{"formula": "CaY2VO6", "sg": "P1, triclinic", "xc": "r2SCAN+U", "width of the fully spin-polarized energy window below the VBM [eV]": 1.48, "fully spin-polarised energy range at the bottom of the conduction band [eV]": 0.71}
{"formula": "NaMgNpBr6", "sg": "P-31c, trigonal", "xc": "r2SCAN+U", "width of the fully spin-polarized energy window below the VBM [eV]": 1.25, "fully spin-polarised energy range at the bottom of the conduction band [eV]": 0.85}
{"formula": "Cr(PO4)F", "sg": "P-1, triclinic", "xc": "r2SCAN+U", "width of the fully spin-polarized energy window below the VBM [eV]": 0.48, "fully spin-polarised energy range at the bottom of the conduction band [eV]": 2.12}
{"formula": "monoclinic europium oxyhydroxide", "xc": "DFT (r2SCAN)", "width of the fully spin-polarized energy window below the VBM [eV]": 0.90, "fully spin-polarised energy range at the bottom of the conduction band [eV]": 3.69}